Simulation summary

An O atom (bonded to 1 In, 1 Ga and 2 Zn; 3.95 Å from the defect) at interstitial H (charge +1; as a hydroxyl; nearest metals Zn at 2.5 Å, In at 2.6 Å, Zn at 2.6 Å, In at 2.8 Å and In at 3.0 Å) in InGaZnO4 (amorphous, low density, 4.75 g/cm³) was studied in LAK on r²SCAN geometries (remark: such values missed their lab check; a learned potential made the glass), where its oxygen-17 quadrupolar coupling C_Q equals 2.62 MHz.